First-principles data

At the Vashishta (force field) level, the (1 0 0) InP surface (space group #136) (thickness t = 10.8 Å) shows a surface energy per unit area of 0.32 J/m^2. When InP (F-43m) is measured, the surface energy is 0.86 J/m² ((110) face, fracture surface energy).

According to mBEEF, the (110) surface of Zn2PAt (space group I-42d) (6.3 Å film) has a theoretical E_gap of 2.51 eV.

At the vdW-DF3-opt1 level, the (1 1 1) K2Pt surface (space group #225) (thickness t = 8.6 Å) shows an ionisation energy of 3.02 eV.

At the PBEsol+DMFT level, Ge2Mn2Sr (space group #139) shows a maximum PM-phase persistent d-shell moment of 3.445 μB and a largest equal-time local magnetic moment of any d shell of 3.610 μB.

At the r²SCAN+rVV10 level, the (0 0 1) B4Co4La surface (space group #86) (thickness t = 7.5 Å) shows a density of states within about 0.2 eV of the Fermi energy of 0.589 states/eV per atom.

According to HSE06, the (1 1 0) Ba2Ir3O8 surface (space group #12) (thickness t = 11.1 Å) has a theoretical E_gap of 0.48 eV.

According to MACE-MPA-0 (machine-learned potential), GeO2SnSr6 (space group #44) has a Hill-averaged shear modulus GH of 31.91 GPa, a polycrystalline Young's modulus (Hill) of 78.17 GPa, a largest normal-mode wavenumber at the simulation cell's Brillouin-zone center of 294.6 cm-1, a mixing enthalpy with respect to Imma Sr3GeO and Imma Sr3SnO of 6.834 meV per atom, a Poisson's ratio (Hill) of 0.225 and an aggregate compressional wave velocity VP of 4.388 km s⁻¹.

According to optB88-vdW, Al incorporated on the Sn sublattice (Al_Sn) (next to 3 S and 3 Se) in Hf2S5Se3Sn2 (space group #156) (site fraction 1/6) (remark: doubtful: it includes the strain energy of another functional's geometry) has a ΔE_sub of -0.94 eV.